tetragonal AgAuMg2 (I-4m2)
functional: DFT-HSE06
remark: doubtful: it includes the strain energy of another functional's geometry
ΔE relative to Fm-3m: 47.18 meV atom⁻¹